When Hf2ZrNi4Sb4 (I-42m) is calculated with PET-OMat-S (machine-learned potential), the B0 is 105 GPa.

When Zn2GeSiAs4 (I-42m) is calculated with PET-OMat-S (machine-learned potential), the B0 is 62 GPa.